{"compound": "hexagonal iridium monoboride", "space_group": "P6₃/mmc, #194", "method": "DFT-r2SCAN", "shortest B–B distance [Å]": 1.98, "NN Ir–B separation [Å]": 2.24}
{"compound": "τ-Zr₂Ni₂₁B₆", "method": "DFT-r2SCAN", "NN Ni–B separation [Å]": 2.06, "shortest Ni–Ni distance [Å]": 2.39, "NN Zr–Ni separation [Å]": 2.47}
{"compound": "rhombohedral lithium indium diselenide", "space_group": "R-3m, #166", "method": "DFT-r2SCAN", "NN In–Se separation [Å]": 2.76, "NN Li–Se separation [Å]": 2.82}
{"compound": "Ba4Sm2Cu2O9", "space_group": "P-4n2", "method": "r2SCAN+U", "NN Cu–O separation [Å]": 1.93, "NN Sm–O separation [Å]": 2.26, "NN Ba–O separation [Å]": 2.61}
{"compound": "cubic CuPd₄Se₈", "space_group": "F-43m, #216", "method": "DFT-r2SCAN", "NN Cu–Se separation [Å]": 2.40, "NN Pd–Se separation [Å]": 2.50}
{"compound": "rhombohedral Np₃AmO₈", "space_group": "R-3m, #166", "method": "DFT-r2SCAN", "NN Np–O separation [Å]": 2.24, "NN Am–O separation [Å]": 2.37}
{"compound": "orthorhombic Ti₆IrZn₅", "space_group": "Cmmm, #65", "method": "DFT-r2SCAN", "NN Ti–Ir separation [Å]": 2.67, "NN Ti–Zn separation [Å]": 2.69}
{"compound": "rhombohedral BaIrPd₂In₄", "space_group": "R-3m, #166", "method": "DFT-r2SCAN", "NN Pd–In separation [Å]": 2.78, "NN Ir–In separation [Å]": 2.80, "NN Ba–In separation [Å]": 3.54}
{"compound": "cubic Fr₂SCl₆", "space_group": "Fm-3m, #225", "method": "r2SCAN+rVV10", "NN S–Cl separation [Å]": 2.34, "NN Fr–Cl separation [Å]": 3.65}
{"compound": "tetragonal ZnNiMnO₄", "space_group": "P4₁22, #91", "method": "r2SCAN+U", "NN Mn–O separation [Å]": 1.87, "NN Zn–O separation [Å]": 1.95, "NN Ni–O separation [Å]": 2.03}
{"compound": "monoclinic La₈In₂Al", "space_group": "C2/m, #12", "method": "DFT-r2SCAN", "NN La–Al separation [Å]": 3.16, "NN La–In separation [Å]": 3.36}
{"compound": "tetragonal Y₂Pd₃AuSn₄", "space_group": "P-4m2, #115", "method": "DFT-r2SCAN", "NN Pd–Sn separation [Å]": 2.55, "NN Au–Sn separation [Å]": 2.69, "NN Y–Sn separation [Å]": 3.34}
{"compound": "tetragonal Y₅Ir₂Pb", "space_group": "I4/mcm, #140", "method": "DFT-r2SCAN", "NN Y–Ir separation [Å]": 2.86, "NN Y–Pb separation [Å]": 3.34}
{"compound": "monoclinic BaLaBi₂S₆", "space_group": "P2₁/c, #14", "method": "r2SCAN+rVV10", "shortest S–S distance [Å]": 2.12, "NN Bi–S separation [Å]": 2.58, "NN La–S separation [Å]": 2.91, "NN Ba–S separation [Å]": 3.14}
{"compound": "monoclinic CsRbTlF₃", "space_group": "P2₁/m, #11", "method": "DFT-r2SCAN", "NN Tl–F separation [Å]": 2.40, "NN Rb–F separation [Å]": 2.67, "NN Cs–F separation [Å]": 2.97}
{"compound": "orthorhombic Ag₂Au₇Ge₂", "space_group": "Immm, #71", "method": "DFT-r2SCAN", "NN Au–Ge separation [Å]": 2.67, "NN Ag–Au separation [Å]": 2.85}
{"compound": "C16H20Cu2MgN2O22", "space_group": "P-1", "method": "r2SCAN+rVV10", "NN H–O separation [Å]": 0.97, "NN H–C separation [Å]": 1.08, "NN N–O separation [Å]": 1.23, "NN C–O separation [Å]": 1.25, "shortest C–C distance [Å]": 1.38, "NN Cu–O separation [Å]": 1.88}
{"compound": "tetragonal CaIr₂AlSi", "space_group": "P4/nmm, #129", "method": "DFT-r2SCAN", "NN Ir–Si separation [Å]": 2.40, "NN Ir–Al separation [Å]": 2.52, "NN Ca–Ir separation [Å]": 3.11}
{"compound": "cubic YCo₃C", "space_group": "Pm-3m, #221", "method": "DFT-r2SCAN", "NN Co–C separation [Å]": 1.98, "NN Y–Co separation [Å]": 2.80}
{"compound": "CaLa3Sn12", "space_group": "P4/mmm", "method": "DFT-r2SCAN", "NN Ca–Sn separation [Å]": 3.34, "shortest Sn–Sn distance [Å]": 3.34, "NN La–Sn separation [Å]": 3.38}
{"compound": "Sr4TeS3", "space_group": "R-3m", "method": "r2SCAN+rVV10", "NN Sr–S separation [Å]": 3.04, "NN Sr–Te separation [Å]": 3.25}
{"compound": "tetragonal Cd₄MnTe₄Se", "space_group": "I-4, #82", "method": "r2SCAN+rVV10", "NN Cd–Se separation [Å]": 2.66, "NN Mn–Te separation [Å]": 2.71}
{"compound": "orthorhombic CaNi₅Cu₇", "space_group": "Imm2, #44", "method": "DFT-r2SCAN", "shortest Ni–Ni distance [Å]": 2.35, "NN Ni–Cu separation [Å]": 2.39, "shortest Cu–Cu distance [Å]": 2.42, "NN Ca–Cu separation [Å]": 2.90}
{"compound": "rhombohedral Sc₂SbP", "space_group": "R-3m, #166", "method": "DFT-r2SCAN", "NN Sc–P separation [Å]": 2.69, "NN Sc–Sb separation [Å]": 2.91}
{"compound": "cubic TiCu₂Zn", "space_group": "F-43m, #216", "method": "DFT-r2SCAN", "shortest Cu–Cu distance [Å]": 2.57, "NN Ti–Cu separation [Å]": 2.57, "NN Ti–Zn separation [Å]": 2.57}
{"compound": "Ba2Ti6O11N2", "space_group": "C2/m", "method": "DFT-r2SCAN", "NN Ti–O separation [Å]": 1.83, "NN Ti–N separation [Å]": 1.94, "NN Ba–O separation [Å]": 2.67}
{"compound": "orthorhombic Li₂HfSe₂S", "space_group": "Immm, #71", "method": "DFT-r2SCAN", "NN Li–S separation [Å]": 2.56, "NN Hf–S separation [Å]": 2.58, "NN Li–Se separation [Å]": 2.59}
{"compound": "tetragonal Fr₂PuO₅", "space_group": "P4/mmm, #123", "method": "r2SCAN+U", "NN Pu–O separation [Å]": 1.86, "NN Fr–O separation [Å]": 3.30}
{"compound": "Pd4Cu4Au", "space_group": "I4/mmm", "method": "DFT-r2SCAN", "shortest Cu–Cu distance [Å]": 2.52, "shortest Pd–Pd distance [Å]": 2.63, "NN Pd–Au separation [Å]": 2.74}
{"compound": "tetragonal Sr₂Pt₃AlGe₄", "space_group": "P-4m2, #115", "method": "DFT-r2SCAN", "NN Pt–Ge separation [Å]": 2.51, "NN Al–Ge separation [Å]": 2.62, "NN Sr–Ge separation [Å]": 3.29}
{"compound": "orthorhombic La₂YMg₃Ir₂Pt", "space_group": "Amm2, #38", "method": "DFT-r2SCAN", "NN Mg–Pt separation [Å]": 2.70, "NN Mg–Ir separation [Å]": 2.83, "NN Y–Pt separation [Å]": 3.01, "NN La–Ir separation [Å]": 3.02}
{"compound": "tetragonal Y₂MnCoSi₂", "space_group": "P-4m2, #115", "method": "DFT-r2SCAN", "NN Co–Si separation [Å]": 2.44, "NN Mn–Si separation [Å]": 2.44, "NN Y–Si separation [Å]": 2.95}